dissociation of adsorbed C₆H₆ into adsorbed cyclo[CCHCHCHCHCH] and adsorbed H on Pt(111); harmonic transition-state theory on RPBE//rev-vdW-DF2; log10 of the forward rate constant in s⁻¹ (200 °C): -2.6; log10 of the forward rate constant in s⁻¹ (300 °C): 0.3; log10 of the forward rate constant in s⁻¹ (400 °C): 2.3; log10 of the backward rate constant in s⁻¹ (300 °C, per site at unit coverages): 7.4; log10 of the reaction probability per collision from the gas (300 °C): -16.0
reaction HfI4* + Si* → HfI3* + SiI* on Si-terminated HfSi(210) (axes b < c < a); harmonic transition-state theory on rev-vdW-DF2 (remark: this method missed its lab check on barriers); log10 of the forward rate constant in s⁻¹ (200 °C, per site at unit coverages): 7.0; log10 of the forward rate constant in s⁻¹ (300 °C, per site at unit coverages): 7.9; log10 of the forward rate constant in s⁻¹ (400 °C, per site at unit coverages): 8.6; log10 of the backward rate constant in s⁻¹ (300 °C, per site at unit coverages): 11.4
Ru(acac)2(CO)₂* -> Ru(acac)2(CO)* + CO* on Ru(0001), Al precoverage 13.2 per nm², 1.59 nm² cell, acac: acetylacetonate; harmonic transition-state theory on optB88-vdW//rev-vdW-DF2 (remark: the same calculation in rev-vdW-DF2 missed its lab check on clean surfaces' barriers; the surface itself rearranges; the barrier may be far too high, as the path may not begin at the reactant's lowest pose; the search may have missed a lower arrangement of the layer; may be too fast, as any rise to the separated fragments isn't counted); log10 of the forward rate constant in s⁻¹ (200 °C): -2.5; log10 of the forward rate constant in s⁻¹ (300 °C): 0.3; log10 of the forward rate constant in s⁻¹ (400 °C): 2.2
Ni(TMEDA)Cl₂* + B* → Ni(TMEDA)Cl* + BCl* on Ni(111), tmeda: tetramethylethylenediamine; harmonic transition-state theory on r²SCAN+rVV10//rev-vdW-DF2 (remark: the same calculation in rev-vdW-DF2 missed its lab check on barriers; the path may rise further; only an estimate, as no saddle converged); log10 of the forward rate constant in s⁻¹ (200 °C, per site at unit coverages): 11.3; log10 of the forward rate constant in s⁻¹ (300 °C, per site at unit coverages): 11.4; log10 of the forward rate constant in s⁻¹ (400 °C, per site at unit coverages): 11.5; log10 of the backward rate constant in s⁻¹ (300 °C, per site at unit coverages): 0.0